Simulation summary

InBiSb2O6 [Pc]
functional: r2SCAN+D4
ε_∞ (isotropic average): 4.490
direction-averaged n(0): 2.119

Al5In2As7 [R3m, No. 160]
functional: PBEsol
remark: doubtful
ε_∞ (isotropic average): 10.73
orientation-averaged phonon thermal conductivity at 300 K: 17.42 W m-1 K-1
κ_L perpendicular to c at 300 K: 21.22 W m-1 K-1
lattice thermal conductivity in the c direction at 300 K: 9.837 W m-1 K-1
directionally averaged lattice thermal conductivity at 300 K without isotope scattering: 17.44 W m-1 K-1
direction-averaged n(0): 3.276

Ac3LuO4Se2 [Cm]
functional: r²SCAN
ε_∞ (isotropic average): 4.896
direction-averaged n(0): 2.213

rutile TiO2 [P42/mnm]
functional: PBEsol
ε_∞ (isotropic average): 7.882
direction-averaged n(0): 2.808
extraordinary minus ordinary refractive index: 0.253
measured: electronic permittivity 7.37 (rutile, weighted mean over directions), refractive index 2.903 (rutile, at 589 nm, higher of two principal indices), size of the birefringence 0.287 (rutile, visible)